At the DD-PBE0 on HSE06 geometries level, O on N's site next to S on N's site in wurtzite AlN (P63mc) (charge +1, spin 1/2, about C1 symmetry, nucleus: S with 4 Al at 2.21 to 2.28 Å, part of the defect, 2.28 Å from the atom with the most spin) (remark: this charge is never the stable one) shows a ³³S nuclear quadrupole coupling constant of -1.26 MHz and a net spin within the atom's Voronoi cell of -0.001 electrons.
At the r2SCAN on HSE06 geometries level, Nb on Hf's site next to S on O's site in monoclinic HfO2 (P21/c) (charge 0, spin 1/2, on the O site with 3 Hf at a mean 2.08 Å, about C1 symmetry, nucleus: S with 1 Nb at 2.31 Å and 2 Hf at 2.38 to 2.53 Å, part of the defect, 2.31 Å from the atom with the most spin) (remark: the sign means little, as η is near 1) shows a ³³S nuclear quadrupole coupling constant of -7.35 MHz.
According to HSE, the S_Si-Ga_Si associate in diamond cubic Si (Fd-3m) (charge 0, spin 1/2, about C3v symmetry, nucleus: S with 3 Si at 2.39 to 2.40 Å and 1 Ga at 2.59 Å, part of the defect, 2.39 Å from the atom with the most spin) (remark: probably depends on the cell's size) has a ³³S nuclear quadrupole coupling constant of 13.6 MHz, a quadrupolar asymmetry parameter ηQ of 0.00, a net spin within the atom's Voronoi cell of 0.045 electrons, a local s-channel spin population (PAW-sphere projection) of 0.043 electrons, a site-projected net spin of p character (PAW sphere) of -0.009 electrons and an integrated d spin density inside the atomic PAW sphere of 0.002 electrons.